With RPBE//rev-vdW-DF2, we obtain for the elementary step Al(C2H5)3* → Al(C2H5)2* + C2H5* over the Al termination of Al3Ta(110) in the presence of preadsorbed tantalum (17.9 atoms/nm²) (slab area 1.4 × 10⁻¹⁴ cm² per cell) (remark: no saddle, as the path falls straight to the products; the top lies below the separated reactants or products) an energy of the proposed path's top relative to the gas-phase reactant of -1.63 eV.

Calculations on the reaction Co(iPr-dad)2* → Co(iPr-dad)* + iPr-dad* on Co/Si-terminated CoSi(100) precovered with 2.6 CH3 per nm² (1.56 nm² cell, iPr-dad: 1,4-diisopropyl-1,4-diazabutadiene) with RPBE//rev-vdW-DF2 (remark: any barrier to entering the layer is left out; no saddle, and the path may rise further) yield an energy of the proposed path's top relative to the gas-phase reactant of 3.03 eV.

With r2SCAN+rVV10//rev-vdW-DF2, we obtain for the reaction I2* → 2 I* on Al/Ni-terminated NiAl(110) (remark: the same calculation in rev-vdW-DF2 missed its lab check; no saddle, as the path falls straight to the products; a reactant or product has no intact minimum) an energy of the proposed path's top relative to the gas-phase reactant of -1.50 eV.

With r2SCAN+rVV10//rev-vdW-DF2, we obtain for the reaction HCOOH* → COOH* + H* on Ru(10-15) precovered with 2.4 Me-amd per nm² (1.69 nm² cell, Me-amd: N,N'-dimethylacetamidinate) (remark: the same calculation in rev-vdW-DF2 missed its lab check on clean surfaces' barriers; any barrier to entering the layer is left out; no saddle, as the path falls straight to the products; the top lies below the separated reactants or products) an energy of the proposed path's top relative to the gas-phase reactant of -0.95 eV.

With RPBE//rev-vdW-DF2, we obtain for the reaction MoCl5* → MoCl4* + Cl* on Mo(321) precovered with 7.2 Cl per nm² (1.11 nm² cell) (remark: the barrier may be too high, as the path starts above the reactants' lowest state; the layer rearranges into a higher form than its reference, and a lower one may exist; any barrier to entering the layer is left out; no saddle was found on the path) an energy of the proposed path's top relative to the gas-phase reactant of 0.92 eV.

With rev-vdW-DF2, we obtain for SiH2Cl2* → SiHCl2* + H* on I-precovered, Si-terminated NbSi2(10-12) (5.2 I/nm²) (slab area 1.53 × 10⁻¹⁴ cm² per cell) (remark: this method missed its lab check on clean surfaces' barriers; the layer rearranges into a higher form than its reference, and a lower one may exist; the barrier may be far too high, as the top wasn't joined to the reactant; any barrier to entering the layer is left out; no saddle, as the path falls straight to the products) an energy of the proposed path's top relative to the gas-phase reactant of -0.13 eV.

Calculations on the reaction RhCl(PF3)2* → Rh(PF3)2* + Cl* on Rh(211) precovered with 4.5 Si per nm² (1.78 nm² cell) with RPBE//rev-vdW-DF2 (remark: the barrier may be far too high, as the path may not begin at the reactant's lowest pose; the barrier may be far too high, as the top wasn't joined to the reactant; no saddle, as the path falls straight to the products) yield an energy of the proposed path's top relative to the gas-phase reactant of -2.16 eV.

With rev-vdW-DF2, we obtain for IrCl3* → IrCl2* + Cl* on Si-terminated IrSi(011) (b < a < c) with 7.6 Si nm⁻² preadsorbed (slab area 1.57 × 10⁻¹⁴ cm² per cell) (remark: this method missed its lab check on clean surfaces' barriers; no saddle, as the path falls straight to the products) an energy of the proposed path's top relative to the gas-phase reactant of -6.32 eV.

Calculations on the dissociation SiH2Cl2* → SiHCl2* + H* on the mixed Ru/Si-terminated RuSi(110) surface (CsCl structure) precovered with 16.5 Ru atoms per nm² (slab area 0.97 × 10⁻¹⁴ cm² per cell) with RPBE//rev-vdW-DF2 (remark: the surface itself rearranges; the program warned about an electronic state; no saddle was found on the path; further bonds break past the saddle; the top lies below the separated reactants or products) yield an energy of the proposed path's top relative to the gas-phase reactant of 0.10 eV.

Calculations on the decomposition of surface-bound IrCl(CO)3 to surface-bound Ir(CO)3 and Cl on Ir(111) with 21.3 coadsorbed B atoms per nm² (slab area 1.03 × 10⁻¹⁴ cm² per cell) with RPBE//rev-vdW-DF2 (remark: the surface itself rearranges; the layer rearranges into a higher form than its reference, and a lower one may exist; the search may have missed a lower arrangement of the layer; no saddle, as the path falls straight to the products; the top lies below the separated reactants or products) yield an energy of the proposed path's top relative to the gas-phase reactant of -0.82 eV.

With RPBE//rev-vdW-DF2, we obtain for the surface reaction SiHI3(ads) → SiHI2(ads) + I(ads) on ScSi(010) with mixed Sc/Si termination (c < a < b) (remark: it probably has a faster way to split; no saddle, as the path falls straight to the products; a reactant or product has no intact minimum) an energy of the proposed path's top relative to the gas-phase reactant of -2.92 eV.

With RPBE//rev-vdW-DF2, we obtain for the elementary step SiH3N(CH3)2* → N(CH3)2* + SiH3* over the Si termination of CoSi2(111) in the presence of preadsorbed chlorine (9.0 atoms/nm²) (slab area 1.12 × 10⁻¹⁴ cm² per cell) (remark: the surface itself rearranges; the layer rearranges into a higher form than its reference, and a lower one may exist; may include a further rebuilding of the surface; a lower path may have been missed; no saddle, and the path may rise further) an energy of the proposed path's top relative to the gas-phase reactant of 3.16 eV.

With optB88-vdW//rev-vdW-DF2, we obtain for Al(CH3)2Cl(ads) → Al(CH3)2(ads) + Cl(ads) on Al-terminated RuAl(100) at a Cp precoverage of 3.1 nm⁻² (slab area 1.61 × 10⁻¹⁴ cm² per cell) (remark: the same calculation in rev-vdW-DF2 missed its lab check on clean surfaces' barriers; the barrier may be far too high, as the top wasn't joined to the reactant; any barrier to entering the layer is left out; no saddle, as the path falls straight to the products) an energy of the proposed path's top relative to the gas-phase reactant of -0.26 eV.